Computed values

## amorphous SiO₂ slab bearing 4.1 OH per square nanometer of surface, band of the O-H stretch of OH bonded to Si (2 modes per cell) at the reacting site after the step O-H* + O-HfBr3* → (O)2HfBr2* + HBr (earlier: HfBr4 binds at O-H and loses Br as HBr), supercell cross-section 1.5 nm²
r²SCAN+rVV10 results
remark: one small patch, and a learned potential made the glass; the product may have lower forms
mean length of the stretching bonds: 0.961 Å
Cartesian force constant between the bond's two atoms (along the bond): 50.3 eV/Å²